MACE-MPA-0 (machine-learned potential) run on Sn2GeSe3 (space group P3m1, trigonal), +1.6% biaxial strain in the (11-20) plane, other dimensions held (remark: doubtful) finished: energy relative to the unstrained structure = 3.054 meV/atom, average in-plane stress (σ_xx + σ_yy)/2 (tensile > 0) = 0.945 GPa
PBEsol+D3(BJ) run on wurtzite CdSe (space group P63mc), -1% biaxial strain in the (11-20) plane finished: energy relative to the unstrained structure = 1.186 meV/atom, average in-plane stress (σ_xx + σ_yy)/2 (tensile > 0) = -0.636 GPa
r2SCAN+D3(BJ) run on Mg2Al2S2Se3 (space group P-3m1, trigonal), -1.5% uniaxial strain along [1-100] finished: energy relative to the unstrained structure = 1.483 meV/atom, applied uniaxial stress (σ > 0 for tension) = -1.458 GPa
r2SCAN+D3(BJ) run on AcAgOSe (space group P4/nmm, tetragonal), +1% biaxial strain in the (110) plane finished: energy relative to the unstrained structure = 1.583 meV/atom, average in-plane stress (σ_xx + σ_yy)/2 (tensile > 0) = 1.190 GPa
MACE-MPA-0 (machine-learned potential) run on ZrIrCoAl (space group F-43m, cubic), -1.2% biaxial strain in the (001) plane finished: energy relative to the unstrained structure = 1.844 meV/atom, average in-plane stress (σ_xx + σ_yy)/2 (tensile > 0) = -1.520 GPa
HSE run on Sn4Ge7Si (space group P3m1, trigonal), -3% biaxial strain in the (0001) plane (remark: doubtful) finished: energy relative to the unstrained structure = 20.23 meV/atom
r2SCAN+D3(BJ)-ATM run on zinc sulfide (ZnS) (space group P3m1, trigonal), +2% biaxial strain in the (10-10) plane, other dimensions held finished: energy relative to the unstrained structure = 8.795 meV/atom, average in-plane stress (σ_xx + σ_yy)/2 (tensile > 0) = 3.484 GPa
r²SCAN run on InGaBP3 (space group P63mc, hexagonal), -3% biaxial strain in the (0001) plane, other dimensions held finished: energy relative to the unstrained structure = 22.77 meV/atom, average in-plane stress (σ_xx + σ_yy)/2 (tensile > 0) = -6.810 GPa
MACE-MPA-0 (machine-learned potential) run on LaNiCuGa (space group R3m, rhombohedral), +1.5% uniaxial strain along [1-100] finished: energy relative to the unstrained structure = 1.184 meV/atom, applied uniaxial stress (σ > 0 for tension) = 1.307 GPa
Stillinger-Weber (force field) run on HgZn3S3Te (space group R3m, rhombohedral), +1.6% uniaxial strain along [1-100], other dimensions held finished: energy relative to the unstrained structure = 2.587 meV/atom, applied uniaxial stress (σ > 0 for tension) = 2.231 GPa
DFT-LDA run on Pb2Ge2STe3 (space group R3m, rhombohedral), +1.2% biaxial strain in the (0001) plane finished: energy relative to the unstrained structure = 2.011 meV/atom, average in-plane stress (σ_xx + σ_yy)/2 (tensile > 0) = 0.975 GPa
r²SCAN run on zinc selenide (ZnSe) (space group P3m1, trigonal), +1% biaxial strain in the (0001) plane finished: energy relative to the unstrained structure = 1.882 meV/atom, average in-plane stress (σ_xx + σ_yy)/2 (tensile > 0) = 1.305 GPa
GGA-PBEsol run on B4PAs2Sb (space group Pmm2), +1% biaxial strain in the (100) plane finished: energy relative to the unstrained structure = 2.926 meV/atom, average in-plane stress (σ_xx + σ_yy)/2 (tensile > 0) = 3.345 GPa
HSE run on yttrium dialuminide (YAl2) (space group P6/mmm, hexagonal), -2% biaxial strain in the (0001) plane (remark: doubtful) finished: energy relative to the unstrained structure = 10.58 meV/atom
GGA-PBEsol run on tetragonal perovskite lead titanate, -0.75% uniaxial strain along [110] finished: energy relative to the unstrained structure = 0.244 meV/atom, applied uniaxial stress (σ > 0 for tension) = -0.957 GPa
DFT-LDA run on MgCa2F6 (space group P-31m, trigonal), +3% uniaxial strain along [0001], other dimensions held finished: energy relative to the unstrained structure = 2.291 meV/atom, applied uniaxial stress (σ > 0 for tension) = 2.667 GPa
SevenNet-0 (machine-learned potential) run on CrB-type YGe (space group Cmcm), +3.6% shear strain between [010] and [100] finished: energy relative to the unstrained structure = 2.402 meV/atom, τ_shear = 0.932 GPa
vdW-DF3-opt1 run on Sr3Sc2O6 (space group I4/mmm, tetragonal), +2.4% biaxial strain in the (001) plane, other dimensions held finished: energy relative to the unstrained structure = 13.80 meV/atom, average in-plane stress (σ_xx + σ_yy)/2 (tensile > 0) = 6.119 GPa
Tersoff (force field) run on Ge5Si3 (space group Cm, monoclinic), +2% biaxial strain in the (010) plane finished: energy relative to the unstrained structure = 9.710 meV/atom, average in-plane stress (σ_xx + σ_yy)/2 (tensile > 0) = 3.477 GPa
MACE-MPA-0 (machine-learned potential) run on AuPt2Zn (space group I-4m2, tetragonal), -3% biaxial strain in the (001) plane finished: energy relative to the unstrained structure = 13.45 meV/atom, average in-plane stress (σ_xx + σ_yy)/2 (tensile > 0) = -4.984 GPa
r²SCAN run on CsRbHCl (space group R3m, rhombohedral), +1.6% biaxial strain in the (0001) plane, other dimensions held finished: energy relative to the unstrained structure = 1.409 meV/atom, average in-plane stress (σ_xx + σ_yy)/2 (tensile > 0) = 0.394 GPa
r²SCAN run on Mg2SiO4 (space group Fd-3m), +1.5% uniaxial strain along [111] finished: energy relative to the unstrained structure = 2.053 meV/atom, applied uniaxial stress (σ > 0 for tension) = 5.065 GPa
PET-MAD-S 1.6 (machine-learned potential) run on MoP (space group P-6m2), +0.8% uniaxial strain along [1-100] finished: energy relative to the unstrained structure = 0.918 meV/atom, applied uniaxial stress (σ > 0 for tension) = 2.416 GPa
rVV10 run on W2SeS2Te (space group Cm, monoclinic), -1% uniaxial strain along [001] finished: energy relative to the unstrained structure = 1.145 meV/atom, applied uniaxial stress (σ > 0 for tension) = -1.735 GPa